Simulation summary

crystal	functional	result
In0.1875Ga0.8125As0.6875Sb0.3125/Al0.5625Ga0.4375As0.4375Sb0.5625 on InP(001)	HSE06 + SOC	barrier height for electrons going from In0.1875Ga0.8125As0.6875Sb0.3125 to Al0.5625Ga0.4375As0.4375Sb0.5625 0.799 eV; barrier height for holes going from In0.1875Ga0.8125As0.6875Sb0.3125 to Al0.5625Ga0.4375As0.4375Sb0.5625 0.0808 eV; calculated bandgap of In0.1875Ga0.8125As0.6875Sb0.3125 0.569 eV; calculated bandgap of Al0.5625Ga0.4375As0.4375Sb0.5625 1.45 eV
Fm-3m Xe(110) on F-43m InAs(110)	r²SCAN+rVV10	work of separation per unit area 0.214 J m-2; smallest cross-interface atomic separation 3.60 angstrom; interfacial dipole -0.538 eV